amorphous oxide of In and Zn in the atomic ratio 5:1, In atom (bonded to 5 O; 3.49 Å from the defect) at an O vacancy with one H 2.8 Å away (charge -1; as H on metal; the missing O was bonded to 2 In and 1 Zn; the metals nearest to the vacant site are In at 1.8 Å, Zn at 1.9 Å, In at 2.5 Å, Zn at 2.7 Å and In at 3.6 Å) by r2SCAN meta-GGA (remark: not checked against measurements; a learned potential made the glass; it may ionize in a larger cell; metals trap two of the electrons, and in HSE06 such forms are almost never as stable as charge +1; without the cell's charged background, about 0.2 eV higher per unit of positive charge; with the core hole its sign may differ) => In 1s XPS binding energy shift (initial-state approximation) referenced to the mean of all In sites in the defect-free film 0.02 eV, defect-induced initial-state shift in the In 1s binding energy of the same atom 0.01 eV
a-In–Ga–Zn–O with cation ratio In:Ga:Zn = 4:1:1, In atom (bonded to 6 O; 3.97 Å from the defect) at interstitial H (charge +1; as a hydroxyl; nearest metals Zn at 2.5 Å, In at 2.6 Å, In at 2.6 Å, In at 3.3 Å and Zn at 3.4 Å) by r2SCAN meta-GGA (remark: not checked against measurements; a learned potential made the glass; without the cell's charged background, about 0.2 eV higher per unit of positive charge; with the core hole its sign may differ) => In 1s XPS binding energy shift (initial-state approximation) referenced to the mean of all In sites in the defect-free film 0.37 eV, defect-induced initial-state shift in the In 1s binding energy of the same atom 0.05 eV
a-In–Ga–Zn–O with cation ratio In:Ga:Zn = 1:1:2, In atom (bonded to 5 O; to 6 O without the defect; 2.41 Å from the defect) at an O vacancy (charge +2; the missing O was bonded to 4 In; nearest metals In at 2.3 Å, In at 2.4 Å, In at 2.4 Å, Zn at 2.8 Å and In at 3.3 Å) by r2SCAN meta-GGA (remark: not checked against measurements; a learned potential made the glass; includes a lasting rearrangement of the glass; without the cell's charged background, about 0.2 eV higher per unit of positive charge; with the core hole its sign may differ) => In 1s XPS binding energy shift (initial-state approximation) referenced to the mean of all In sites in the defect-free film 0.05 eV, defect-induced initial-state shift in the In 1s binding energy of the same atom 0.37 eV
a-In–Ga–Zn–O with cation ratio In:Ga:Zn = 2:3:1, In atom (bonded to 5 O; 3.92 Å from the defect) at an O vacancy holding one H (charge -1; as H on metal; the missing O was bonded to 2 In, 1 Ga and 1 Zn; nearest metals In at 1.7 Å, Zn at 2.2 Å, Ga at 2.3 Å, In at 3.1 Å and Ga at 3.4 Å) by r2SCAN meta-GGA (remark: not checked against measurements; a learned potential made the glass; it may ionize in a larger cell; metals trap two of the electrons, and in HSE06 such forms are almost never as stable as charge +1; without the cell's charged background, about 0.2 eV higher per unit of positive charge; with the core hole its sign may differ) => In 1s XPS binding energy shift (initial-state approximation) referenced to the mean of all In sites in the defect-free film -0.14 eV, defect-induced initial-state shift in the In 1s binding energy of the same atom 0.05 eV
amorphous oxide of In and Zn in the atomic ratio 1:3, In atom (with a share of the trapped electrons; neighbours O at 2.15, 2.18, 2.33 and 2.50 Å; H at 2.40 Å; nearest metal Zn at 2.94 Å; 1.75 Å from the defect) at an O vacancy holding one H (charge -1; as H on metal; the missing O was bonded to 1 In and 3 Zn; nearest metals In at 1.7 Å, Zn at 1.9 Å, Zn at 2.0 Å, Zn at 2.2 Å and Zn at 3.1 Å) by r2SCAN meta-GGA (remark: not checked against measurements; a learned potential made the glass; it may ionize in a larger cell; metals trap two of the electrons, and in HSE06 such forms are almost never as stable as charge +1; without the cell's charged background, about 0.2 eV higher per unit of positive charge; with the core hole its sign may differ) => In 1s XPS binding energy shift (initial-state approximation) referenced to the mean of all In sites in the defect-free film 0.13 eV, defect-induced initial-state shift in the In 1s binding energy of the same atom 0.16 eV
a-In–Ga–Zn–O with cation ratio In:Ga:Zn = 1:4:1, In atom (bonded to 6 O; 3.68 Å from the defect) at an O vacancy holding one H (charge +1; as H on metal; the missing O was bonded to 2 Ga and 1 Zn; nearest metals Ga at 1.9 Å, Ga at 1.9 Å, Zn at 2.3 Å, Zn at 3.6 Å and Zn at 3.7 Å) by r2SCAN meta-GGA (remark: not checked against measurements; a learned potential made the glass; without the cell's charged background, about 0.2 eV higher per unit of positive charge; with the core hole its sign may differ) => In 1s XPS binding energy shift (initial-state approximation) referenced to the mean of all In sites in the defect-free film -0.13 eV, defect-induced initial-state shift in the In 1s binding energy of the same atom 0.19 eV
a-In–Ga–Zn–O with cation ratio In:Ga:Zn = 3:1:1, In atom (bonded to 5 O; 3.84 Å from the defect) at an O vacancy holding one H (charge +1; as H on metal; the missing O was bonded to 2 In and 1 Ga; nearest metals Ga at 1.8 Å, In at 2.1 Å, In at 2.6 Å, In at 3.2 Å and In at 3.7 Å) by r2SCAN meta-GGA (remark: not checked against measurements; a learned potential made the glass; without the cell's charged background, about 0.2 eV higher per unit of positive charge; with the core hole its sign may differ) => In 1s XPS binding energy shift (initial-state approximation) referenced to the mean of all In sites in the defect-free film 0.41 eV, defect-induced initial-state shift in the In 1s binding energy of the same atom 0.25 eV
amorphous oxide of In and Zn in the atomic ratio 2:1, In atom (bonded to 5 O; 3.04 Å from the defect) at interstitial H (charge +1; as a hydroxyl; nearest metals In at 2.6 Å, In at 2.7 Å, In at 3.0 Å, In at 3.1 Å and In at 3.1 Å) by r2SCAN meta-GGA (remark: not checked against measurements; a learned potential made the glass; includes a lasting rearrangement of the glass; without the cell's charged background, about 0.2 eV higher per unit of positive charge; with the core hole its sign may differ) => In 1s XPS binding energy shift (initial-state approximation) referenced to the mean of all In sites in the defect-free film -0.08 eV, defect-induced initial-state shift in the In 1s binding energy of the same atom 0.01 eV
a-In–Ga–Zn–O with cation ratio In:Ga:Zn = 2:1:3, In atom (neighbours O at 2.13, 2.16, 2.19, 2.25 and 2.27 Å; H at 1.92 Å; nearest metal Zn at 3.20 Å; 1.92 Å from the defect) at an O vacancy holding two H (charge +2; as one H on metal and a hydroxyl; the missing O was bonded to 3 In and 1 Zn; nearest metals In at 2.1 Å, In at 2.1 Å, Zn at 2.5 Å, In at 2.6 Å and Zn at 3.2 Å) by r2SCAN meta-GGA (remark: not checked against measurements; a learned potential made the glass; without the cell's charged background, about 0.2 eV higher per unit of positive charge; with the core hole its sign may differ) => In 1s XPS binding energy shift (initial-state approximation) referenced to the mean of all In sites in the defect-free film 0.53 eV, defect-induced initial-state shift in the In 1s binding energy of the same atom 0.75 eV
amorphous oxide of In and Ga in the atomic ratio 1:2, In atom (with a share of the trapped electrons; neighbours O at 2.06, 2.28, 2.43 and 2.48 Å; nearest metal Ga at 2.70 Å; 1.53 Å from the defect) at an O vacancy (charge 0; the missing O was bonded to 1 In and 2 Ga; nearest metals Ga at 1.5 Å, In at 1.5 Å, Ga at 2.5 Å, Ga at 3.3 Å and In at 3.4 Å) by r2SCAN meta-GGA (remark: not checked against measurements; a learned potential made the glass; with the core hole its sign may differ) => In 1s XPS binding energy shift (initial-state approximation) referenced to the mean of all In sites in the defect-free film 0.38 eV, defect-induced initial-state shift in the In 1s binding energy of the same atom 0.19 eV
a-In–Ga–Zn–O with cation ratio In:Ga:Zn = 1:1:4, In atom (bonded to 7 O; to 6 O without the defect; 2.64 Å from the defect) at interstitial H (charge -1; as a hydroxyl; nearest metals Zn at 2.5 Å, In at 2.6 Å, Zn at 2.9 Å, In at 2.9 Å and Zn at 3.4 Å) by r2SCAN meta-GGA (remark: not checked against measurements; a learned potential made the glass; metals trap two of the electrons, and in HSE06 such forms are almost never as stable as charge +1; includes a lasting rearrangement of the glass; without the cell's charged background, about 0.2 eV higher per unit of positive charge; with the core hole its sign may differ) => In 1s XPS binding energy shift (initial-state approximation) referenced to the mean of all In sites in the defect-free film -0.03 eV, defect-induced initial-state shift in the In 1s binding energy of the same atom -0.17 eV
a-In–Ga–Zn–O with cation ratio In:Ga:Zn = 1:2:1, In atom (bonded to 4 O; to 5 O without the defect; 2.23 Å from the defect) at an O vacancy (charge 0; the missing O was bonded to 2 In and 1 Ga; nearest metals Zn at 1.5 Å, Ga at 1.8 Å, In at 2.2 Å, In at 2.4 Å and In at 3.7 Å) by r2SCAN meta-GGA (remark: not checked against measurements; a learned potential made the glass; with the core hole its sign may differ) => In 1s XPS binding energy shift (initial-state approximation) referenced to the mean of all In sites in the defect-free film 0.62 eV, defect-induced initial-state shift in the In 1s binding energy of the same atom 0.55 eV
amorphous oxide of In and Ga in the atomic ratio 1:5, In atom (bonded to 6 O; 3.95 Å from the defect) at an O vacancy holding one H (charge -1; as H on metal; the missing O was bonded to 1 In and 2 Ga; nearest metals Ga at 1.3 Å, Ga at 2.0 Å, In at 2.2 Å, Ga at 3.5 Å and Ga at 3.6 Å) by r2SCAN meta-GGA (remark: not checked against measurements; a learned potential made the glass; metals trap two of the electrons, and in HSE06 such forms are almost never as stable as charge +1; without the cell's charged background, about 0.2 eV higher per unit of positive charge; with the core hole its sign may differ) => In 1s XPS binding energy shift (initial-state approximation) referenced to the mean of all In sites in the defect-free film -0.51 eV, defect-induced initial-state shift in the In 1s binding energy of the same atom -0.07 eV
non-crystalline InGaZnO₄, In atom (bonded to 5 O; 2.73 Å from the defect) at an O vacancy with one H 2.7 Å away (charge -1; as H on metal; the missing O was bonded to 1 In and 3 Zn; the metals nearest to the vacant site are In at 1.4 Å, Zn at 2.2 Å, Zn at 2.4 Å, Zn at 3.0 Å and In at 3.2 Å) by r2SCAN meta-GGA (remark: not checked against measurements; a learned potential made the glass; metals trap two of the electrons, and in HSE06 such forms are almost never as stable as charge +1; includes a lasting rearrangement of the glass; without the cell's charged background, about 0.2 eV higher per unit of positive charge; with the core hole its sign may differ) => In 1s XPS binding energy shift (initial-state approximation) referenced to the mean of all In sites in the defect-free film -0.19 eV, defect-induced initial-state shift in the In 1s binding energy of the same atom -0.11 eV
a-In–Ga–Zn–O with cation ratio In:Ga:Zn = 5:1:3, In atom (bonded to 6 O; 3.71 Å from the defect) at an O vacancy with one H 2.4 Å away (charge -1; as H on metal; the missing O was bonded to 2 In, 1 Ga and 1 Zn; the metals nearest to the vacant site are In at 1.5 Å, In at 1.8 Å, Zn at 2.6 Å, Ga at 2.9 Å and Zn at 3.7 Å) by r2SCAN meta-GGA (remark: not checked against measurements; a learned potential made the glass; it may ionize in a larger cell; metals trap two of the electrons, and in HSE06 such forms are almost never as stable as charge +1; without the cell's charged background, about 0.2 eV higher per unit of positive charge; with the core hole its sign may differ) => In 1s XPS binding energy shift (initial-state approximation) referenced to the mean of all In sites in the defect-free film -0.26 eV, defect-induced initial-state shift in the In 1s binding energy of the same atom 0.15 eV
amorphous oxide of In and Ga in the atomic ratio 2:1, In atom (bonded to 5 O; 3.83 Å from the defect) at an O vacancy (charge +2; the missing O was bonded to 2 In and 1 Ga; nearest metals Ga at 2.1 Å, In at 2.3 Å, In at 2.4 Å, In at 3.4 Å and In at 3.6 Å) by r2SCAN meta-GGA (remark: not checked against measurements; a learned potential made the glass; without the cell's charged background, about 0.2 eV higher per unit of positive charge; with the core hole its sign may differ) => In 1s XPS binding energy shift (initial-state approximation) referenced to the mean of all In sites in the defect-free film -0.38 eV, defect-induced initial-state shift in the In 1s binding energy of the same atom -0.01 eV